Simulation summary

| Formula | Space group | Case | Functional | Result |
|---|---|---|---|---|
| Sc2SiAl | Pmma | on the lattice of Sc2GaAl | BEEF-vdW | density of states within about 0.2 eV of the Fermi level 0.846 states/eV per atom |
| Ga4NP2Sb | No. 156 | - | HISS | density of states within about 0.2 eV of the Fermi level 0.070 states/eV per atom; shear modulus (Hill average) 43.10 GPa; Young's modulus (Hill average) 111.8 GPa; elastic constant C11 139.4 GPa; elastic constant C12 75.81 GPa; elastic constant C13 47.62 GPa |
| ZrNb2Te6 | No. 162 | at the lattice parameters of ZrTi2Te6 | optB88-vdW | density of states within about 0.2 eV of the Fermi level 0.719 states/eV per atom |
| Mo3Ir | No. 223 | pressurized to 7.5 GPa | WC | density of states within about 0.2 eV of the Fermi level 1.094 states/eV per atom |
| TiRu4Al3 | No. 123 | - | LDA | density of states within about 0.2 eV of the Fermi level 0.708 states/eV per atom |
| LaCuTe | No. 187 | at the lattice parameters of LaPdTe | SG4 | density of states within about 0.2 eV of the Fermi level 0.238 states/eV per atom; mean Fermi velocity 3.394 10⁵ m/s; Drude plasma energy (mean over directions) 1.684 eV; Drude plasma energy (in the basal plane) 1.745 eV; Drude plasma energy (along c) 1.556 eV; resistivity times mean free path, ρλ (mean over directions) 74.32 10⁻¹⁶ Ω m² |
| CuPd2Sn | No. 225 | - | BEEF-vdW | density of states within about 0.2 eV of the Fermi level 0.402 states/eV per atom; mean Fermi velocity 8.853 10⁵ m/s |
| NbRu5Si4 | No. 123 | - | r2SCAN+rVV10 | density of states within about 0.2 eV of the Fermi level 0.351 states/eV per atom |
| MnGa | No. 198 | pressurized to 15 GPa | PBEsol | density of states within about 0.2 eV of the Fermi level 0.797 states/eV per atom; spin polarisation near the Fermi level -14.21 %; largest spin moment on one atom 1.650 μB |
| RuNiPt2 | No. 225 | - | LDA (VWN) | density of states within about 0.2 eV of the Fermi level 1.422 states/eV per atom; mean Fermi velocity 2.519 10⁵ m/s; spin polarisation near the Fermi level -15.07 %; largest spin moment on one atom 0.969 μB |
| ScAlSn | No. 139 | - | rVV10 | density of states within about 0.2 eV of the Fermi level 0.486 states/eV per atom |
| Ag2Cu3Al2 | No. 12 | -3% strain along the [001] axis, no transverse cell relaxation | optB88-vdW | density of states within about 0.2 eV of the Fermi level 0.260 states/eV per atom |
| Sn4S5 | No. 87 | under biaxial strain of +1.2% in the (110) plane | r2SCAN+D3(BJ) | density of states within about 0.2 eV of the Fermi level 0.393 states/eV per atom; energy relative to the unstrained cell 2.048 meV/atom; mean in-plane stress, positive in tension 1.103 GPa |
| Ba2RuRhGe2 | No. 115 | - | PBEsol | density of states within about 0.2 eV of the Fermi level 0.584 states/eV per atom; shear modulus (Hill average) 22.05 GPa; Young's modulus (Hill average) 53.04 GPa; elastic constant C11 119.8 GPa; elastic constant C12 42.67 GPa; elastic constant C13 14.56 GPa |
| BaCuGaGe2 | No. 119 | at the lattice parameters of BaAgGaGe2 | PBEsol | density of states within about 0.2 eV of the Fermi level 0.316 states/eV per atom; Drude plasma energy (mean over directions) 3.148 eV; Drude plasma energy (in the basal plane) 3.269 eV; Drude plasma energy (along c) 2.891 eV; resistivity times mean free path, ρλ (mean over directions) 31.31 10⁻¹⁶ Ω m²; resistivity times mean free path, ρλ (in the basal plane) 29.57 10⁻¹⁶ Ω m² |
| B1 ScP | - | - | TM | density of states within about 0.2 eV of the Fermi level 0.123 states/eV per atom |